Simulation summary

We ran r2SCAN+D3(BJ) on AuH4WNS4 in I-4 and found that its wavenumber of the lowest-lying optical phonon at the Brillouin zone centre (negative if imaginary) is -180.5 cm⁻¹. We ran PBEsol on Cd<sub>2</sub>MgTe<sub>4</sub>Zn in Cm, No. 8 and found that its harmonic mean of the directional hole effective masses is 0.278 m₀, its modulus of rigidity (Hill average) is 14.48 GPa, its E<sub>Hill</sub> is 38.90 GPa, its highest phonon frequency at q = 0 for the cell used in the calculation is 264.8 cm⁻¹, its ΔH<sub>mix</sub> relative to Cd<sub>3</sub>ZnTe<sub>4</sub> (Cm) and Mg<sub>3</sub>ZnTe<sub>4</sub> (Cm) is 0.827 meV per atom and its Poisson's ratio (Hill) is 0.343. We ran r2SCAN+rVV10 on B<sub>2</sub>Br<sub>2</sub>O<sub>3</sub>Sn in P31m, No. 157 (remark: doubtful) and found that its harmonic mean of the directional hole effective masses is 0.672 m₀. When BaBiO<sub>6</sub>SbSr in Cm, No. 8 is calculated with r²SCAN, the mean atomic volume is 15.3 Å3/atom. We ran r²SCAN on HgMg<sub>5</sub>Se<sub>4</sub>Te<sub>2</sub> in P3m1, No. 156 and found that its theoretical smallest valence-to-conduction band gap at the same k-point is 0.962 eV. We ran PBEsol on ε-bismuth trioxide (under biaxial strain of +3% in the (100) plane, other dimensions fixed) and found that its wavenumber of the lowest-lying optical phonon at the Brillouin zone centre (negative if imaginary) is 28.84 cm⁻¹, its direction-averaged optical dielectric constant is 5.585 and its n<sub>∞</sub> (orientational average) is 2.363. Experiment gives unstrained Bi2O3 (P21/c) a refractive index of 2.45 (at 589 nm). When Li<sub>3</sub>Tl in Fm-3m, No. 225 (under an applied pressure of 4.5 GPa) is calculated with r²SCAN, the lattice constant a is 6.346 angstrom, the ρ is 5.853 g/cc, the mean NN distance is 2.748 angstrom, the minimum first-shell coordination distance d<sub>min</sub> of Tl is 2.748 angstrom, the longest Tl bond length in the first coordination shell is 2.748 angstrom and the volume strain ε<sub>V</sub> is -12.75 %. Measurements on Li3Tl (Fe3Al type (D0_3), Fm-3m) at ambient pressure find a = 6.671 Å. When AsIn<sub>4</sub>N<sub>3</sub> in P3m1, No. 156 (uniaxial [0001] strain of -1.2%) is calculated with SOGGA (remark: doubtful: the k-mesh, or the interpolation on it, may be too coarse; without LO-TO splitting), the top zone-centre optical mode is 537 cm⁻¹. We ran PBEsol on CaTi2S5 in C2 and found that its formation energy is -1.41 eV per atom. When AuBeLiZr in F-43m, No. 216 is calculated with PET-OMAD-S+D3(BJ) (machine-learned potential), the wavenumber of the lowest-lying optical phonon at the Brillouin zone centre (negative if imaginary) is 189.2 cm⁻¹. When CaAgRhH6 in F-43m is calculated with PET-OMAD-S (machine-learned potential), the longitudinal wave velocity of the polycrystalline aggregate is 4.439 km s⁻¹, the isotropic aggregate V<sub>S</sub> is 2.346 km s⁻¹ and the Debye temperature Θ<sub>D</sub> from the average sound velocity is 373.5 K. When AuCl<sub>2</sub>Cs<sub>3</sub> in I4/mmm, No. 139 is calculated with PBEsol (remark: without LO-TO splitting), the top zone-centre optical mode is 113 cm⁻¹. When Ca<sub>4</sub>CdTe<sub>5</sub> in I4/mmm, No. 139 is calculated with PBEsol, the formation energy is -1.36 eV per atom. When YNi2Al in P4/mmm is calculated with PET-OMat-S (machine-learned potential), the mean atomic volume is 15.6 Å3/atom. We ran PBEsol on HfNiCuIn in F-43m and found that its wavenumber of the lowest-lying optical phonon at the Brillouin zone centre (negative if imaginary) is 131.6 cm⁻¹, its electron-phonon coupling constant λ is 0.276 and its electron MFP at 300 K is 7.420 nm. When Ga<sub>2</sub>N<sub>5</sub>Sc<sub>2</sub>Y in I4/mmm, No. 139 (cell parameters taken from YSc<sub>2</sub>In<sub>2</sub>N<sub>5</sub>) is calculated with r²SCAN, the mean NN distance is 2.182 angstrom and the mean distance d<sub>avg</sub> of the 6 nearest atoms from the Ga site is 2.325 angstrom.